First-principles data

formula & space group & system & theory & remark & result \\
\hline
α-Al2O3 & R-3c & interstitial Ta, net spin 2 μB at charge -1 and 1 μB at charge -2, in a metastable form at charge -1 & DD-r2SCAN & one charge is never the lowest (negative U); such values missed their lab check & vertical emission energy if radiative (electron capture at charge -1) 1.70 eV; vertical photoionization energy (electron release from charge -2) 4.19 eV; vertical emission energy if radiative (hole capture at charge -2) 5.96 eV; vertical photoionization energy (hole release from charge -1) 8.45 eV \\
3C-carborundum & - & Au$_\text{Si}$, net spin moment: 1 μB for charge +2, 2 μB for charge +1 & DD-r2SCAN & such values missed their lab check & vertical emission energy if radiative (electron capture at charge +2) 2.19 eV; vertical photoionization energy (hole release from charge +2) 0.41 eV \\
wurtzite GaN & P63mc & Li on Ga's site next to S on N's site, net spin 1 μB at charge 0 and 0 μB at charge -1 & r2SCAN meta-GGA & such energies were too low in their lab check & vertical emission energy if radiative (electron capture at charge 0) 1.53 eV; vertical photoionization energy (hole release from charge 0) 0.83 eV \\
hafnium zirconate & Pc & Rh$_\text{Hf}$, net spin moment: 0 μB for charge -1, 1 μB for charge -2 & r2SCAN meta-GGA & such energies were too low in their lab check & vertical emission energy if radiative (electron capture at charge -1) 0.28 eV; vertical photoionization energy (electron release from charge -2) 2.87 eV \\
diamond cubic elemental silicon & Fd$\bar{3}$m & Si$_\text{i}$–Bi$_\text{Si}$ center, net spin moment: 1 μB for charge 0, 0 μB for charge -1 & HSE06 hybrid DFT & it has rearranged away from the named sites; such energies were too low in their lab check & vertical emission energy if radiative (electron capture at charge 0) 0.18 eV; vertical photoionization energy (electron release from charge -1) 0.25 eV; vertical emission energy if radiative (hole capture at charge -1) 0.89 eV; vertical photoionization energy (hole release from charge 0) 0.96 eV \\
zincblende SiGe & - & O$_\text{i}$–V$_\text{Si}$ center, atomically ordered alloy, net magnetization 0 μB/cell (q = 0), 1 μB/cell (q = -1) & HSE06 hybrid DFT & the same atoms are lower as another defect; such energies were too low in their lab check & vertical emission energy if radiative (electron capture at charge 0) 0.44 eV; vertical photoionization energy (electron release from charge -1) 0.70 eV; vertical emission energy if radiative (hole capture at charge -1) 0.39 eV; vertical photoionization energy (hole release from charge 0) 0.65 eV \\
monoclinic HfO2 & P21/c & N on O's site next to N on O's site, on the O site with 3 Hf neighbours at a mean 2.08 Å and the O site with 3 Hf neighbours at a mean 2.08 Å, net spin 2 μB at charge +2 and 1 μB at charge +1 & DD-r2SCAN & the spin is unsure; the host also self-traps holes; such values missed their lab check & vertical emission energy if radiative (hole capture at charge +1) 1.67 eV; vertical photoionization energy (hole release from charge +2) 4.29 eV \\
C & Fd-3m & Ag on C's site, net spin 1 μB at charge +2 and 2 μB at charge +1 & HISS & the spin is unsure; such values missed their lab check & vertical emission energy if radiative (electron capture at charge +2) 5.32 eV; vertical photoionization energy (electron release from charge +1) 5.73 eV; vertical emission energy if radiative (hole capture at charge +1) 0.29 eV; vertical photoionization energy (hole release from charge +2) 0.70 eV \\
β-trisilicon tetranitride & - & Tc$_\text{Si}$, spin-polarized, total moment 2 μB at charge state -3 and 3 μB at charge state -4, not the lowest-energy structure but a metastable one at charge state -3 & r2SCAN meta-GGA & one charge is never the lowest (negative U); an unsure charge correction; such energies were too low in their lab check & vertical emission energy if radiative (electron capture at charge -3) 0.68 eV; vertical photoionization energy (electron release from charge -4) 2.99 eV; vertical emission energy if radiative (hole capture at charge -4) 1.99 eV; vertical photoionization energy (hole release from charge -3) 4.30 eV \\
rutile SnO2 & P42/mnm & Cu on Sn's site, net spin 3 μB at charge 0 and 2 μB at charge -1 & DD-r2SCAN & the spin is unsure; such values missed their lab check & vertical emission energy if radiative (electron capture at charge 0) 1.34 eV; vertical photoionization energy (electron release from charge -1) 3.66 eV; vertical emission energy if radiative (hole capture at charge -1) 0.33 eV; vertical photoionization energy (hole release from charge 0) 2.64 eV \\
h-BN & P63/mmc & vacancy of B, net spin 2 μB at charge -1 and 1 μB at charge -2 & DD-r2SCAN & such values missed their lab check & vertical emission energy if radiative (electron capture at charge -1) 1.22 eV; vertical photoionization energy (electron release from charge -2) 3.53 eV; vertical emission energy if radiative (hole capture at charge -2) 3.20 eV; vertical photoionization energy (hole release from charge -1) 5.51 eV \\
indium gallium zinc oxide & P2/m & V$_\text{Ga}$–Sn$_\text{Ga}$ center, no cation disorder, net spin moment per supercell 2 μB in charge state 0 and 1 μB in charge state -1 & HISS & one charge is never the lowest (negative U); the spin is unsure; such values missed their lab check & vertical emission energy if radiative (electron capture at charge 0) 0.97 eV; vertical photoionization energy (electron release from charge -1) 3.59 eV; vertical emission energy if radiative (hole capture at charge -1) 0.45 eV; vertical photoionization energy (hole release from charge 0) 3.07 eV \\
cuprite red copper oxide & - & N$_\text{O}$, net spin moment: 2 μB for charge +1, 1 μB for charge 0 & DD-r2SCAN & such values missed their lab check & vertical emission energy if radiative (electron capture at charge +1) 1.95 eV; vertical photoionization energy (electron release from charge 0) 2.08 eV; vertical emission energy if radiative (hole capture at charge 0) 0.06 eV; vertical photoionization energy (hole release from charge +1) 0.20 eV \\
HfSiO4 & I41/amd & Mn on Hf's site, net spin 5 μB at charge +2 and 4 μB at charge +1 & HSE06 hybrid DFT & the spin is unsure; such energies were too low in their lab check & vertical emission energy if radiative (electron capture at charge +2) 5.28 eV; vertical photoionization energy (hole release from charge +2) 1.96 eV \\
α-quartz SiO2 & P3221 & Al on Si's site next to Zr on Si's site, net spin 2 μB at charge +1 and 1 μB at charge 0, in a metastable form at charge +1 & DD-r2SCAN & the same atoms are lower as another defect; such values missed their lab check & vertical emission energy if radiative (electron capture at charge +1) 7.23 eV; vertical photoionization energy (electron release from charge 0) 10.36 eV; vertical emission energy if radiative (hole capture at charge 0) 0.22 eV; vertical photoionization energy (hole release from charge +1) 3.35 eV \\
monoclinic zirconium(IV) oxide & - & C$_\text{i}$, spin-polarized, total moment 1 μB at charge state -1 and 0 μB at charge state -2, not the lowest-energy structure but a metastable one at charge state -2 & r2SCAN meta-GGA & one charge is never the lowest (negative U); the host also self-traps holes; such energies were too low in their lab check & vertical emission energy if radiative (hole capture at charge -2) 1.86 eV; vertical photoionization energy (hole release from charge -1) 4.06 eV \\
bixbyite diindium trioxide & - & Re$_\text{In}$, In site surrounded by 6 O atoms averaging 2.19 Å away, m$_{tot}$(q = +4) = 0 μB, m$_{tot}$(q = +3) = 1 μB & HISS & such values missed their lab check & vertical emission energy if radiative (electron capture at charge +4) 1.74 eV \\
β-gallium sesquioxide & - & Re$_\text{Ga}$, 6-coordinate Ga site, mean Ga–O bond length 2.00 Å, spin-only moments 0 μB (charge +4) and 1 μB (charge +3), charge +4 in a higher-lying local minimum & HSE06 hybrid DFT & such energies were too low in their lab check & vertical emission energy if radiative (electron capture at charge +4) 2.62 eV \\